| Formula | Symmetry | System | Theory | Remark | Result |
|---|---|---|---|---|---|
| Cu3Zn | Pmmm, no. 47 | (110) face, 8.4 Å thin film | DFT (PBE) | doubtful | DOS within ~0.2 eV of EF 0.306 states/eV per atom |
| Heusler LiPd2Ge | Fm-3m | neutral Ge vacancy, 32-atom cell, from the pure elements | r2SCAN+D3(BJ) | - | defect formation enthalpy ΔHf 2.24 eV |
| TiPtSi2 | Pmn21, no. 31 | (100) face, 6.1 Å thin film | DFT (PBE) | - | WF 4.55 eV |
| Ru3Cu3Al2 | R-3m, no. 166 | neutral Cu vacancy (next to 2 Cu and 6 Ru), 32-atom supercell | DFT-LDA | - | average nearest-neighbor outward relaxation at the defect site -0.075 angstrom; largest host-atom relaxation distance 0.225 angstrom |